DFT results

Compound; System; Functional; Dipole moment (0.6 Å apart) [D]; Dipole moment (0.7 Å apart) [D]; Dipole moment (0.8 Å apart) [D]; Dipole moment (0.9 Å apart) [D]; Dipole moment (1 Å apart) [D]; Dipole moment (1.1 Å apart) [D]
two-atom system of uncharged F and Pt in free space; μ < 0 if Pt is δ−, lowest-energy electronic solution found; scalar-relativistic r2SCAN; -1.50; -1.83; -2.70; -3.30; -3.26; -2.64